Simulation summary

formula; symmetry; system; theory; result
beta′-AgMg; -; +1.5% isotropic strain within the (001) plane; PET-OMAD-S (machine-learned potential); "strain energy E_s 1.309 meV/atom; average in-plane stress (σ_xx + σ_yy)/2 (tensile > 0) 0.811 GPa"
tetragonal ordered Sc₀.₅In₀.₅N; P4/mmm; uniaxial strain ε = +2.4% along [110]; DFT-PBEsol; "strain energy E_s 5.218 meV/atom; uniaxial stress (+ tensile, − compressive) 5.640 GPa"
hexagonal La2O2S; P-3m1; +1.5% biaxial strain in the (0001) plane, other dimensions held; DFT-PBE; "strain energy E_s 5.738 meV/atom; average in-plane stress (σ_xx + σ_yy)/2 (tensile > 0) 3.150 GPa"
tetragonal ordered HgSe₀.₅S₀.₅; P4̄m2; -3.6% isotropic strain within the (100) plane; DFT (LDA); "strain energy E_s 17.68 meV/atom; average in-plane stress (σ_xx + σ_yy)/2 (tensile > 0) -2.941 GPa"